Calculated properties

compound, symmetry, system, functional, remark, result
RbInAs, C2/m, -, r²SCAN+rVV10 shifted to the HSE06 gap, -, refractive index at long wavelengths 2.97; electronic permittivity 8.80; refractive index at 589 nm 3.48; birefringence at long wavelengths 0.446; birefringence at 589 nm 0.672; onset of direct absorption at 1 per μm 1.23 eV
Sc2Pd, Fd-3m, -, r2SCAN, -, formation energy -0.66 eV/atom
KCdIrCl6, P312, 193Ir Mössbauer spectroscopy, r²SCAN+rVV10, -, isomer shift against Ir metal (Ir) -1.98 mm/s
CsGdMnTe3, Cmcm, -, r²SCAN+rVV10, -, mean Bader charge (Cs) 0.79 e; mean Bader charge (Gd) 1.75 e; mean Bader charge (Mn) 0.89 e; mean Bader charge (Te) -1.14 e
Ag5GeO4, P21/c, -, HSE06, -, calculated band gap 1.69 eV
C2H2N6, P2_1/c, -, r²SCAN+rVV10, -, mean Bader charge (C) 1.01 e; mean Bader charge (H) 0.56 e; mean Bader charge (N) -0.52 e
NiSbS, P21/c, -, r2SCAN, -, states at the Fermi level per eV per atom of its element (Ni 3d) 0.60; states at the Fermi level per eV per atom of its element (Sb 5s) 0.085; states at the Fermi level per eV per atom of its element (Sb 5p) 0.23; states at the Fermi level per eV per atom of its element (S 3p) 0.24
Ra4CaCu2O6(CO3), Amm2, -, r2SCAN, "Its Cu is formally divalent, but has no moment here. Opposed spins weren't tried, and may lie lower and have a far wider gap, so this state and its values may be false", hole mass (along b) 3.0 m_e; hole mass (along c) 3.0 m_e; hole mass (along a) 11 m_e
Cs2LiYAt6, Fm-3m, -, r²SCAN+rVV10, -, mean Bader charge (Cs) 0.84 e; mean Bader charge (Li) 0.90 e; mean Bader charge (Y) 1.89 e; mean Bader charge (At) -0.75 e
TiZn15, P-6m2, -, r2SCAN, -, permittivity at 633 nm (ε1) -18; permittivity at 633 nm (ε2) 36
LaFe2SnO6, P1, -, r²SCAN+U, -, hole mass (at 18° from [011]) 7.1 m_e; hole mass (at 6° from [11−1]) 16 m_e; hole mass (at 24° from [111]) 39 m_e
Pd6ZnAl5, Immm, -, r2SCAN, -, interband ε2 (0.5 eV) 14; interband ε2 (0.75 eV) 3.8; interband ε2 (1 eV) 1.7; interband ε2 (1.25 eV) 0.99; interband ε2 (1.5 eV) 0.68; interband ε2 (2 eV) 1.1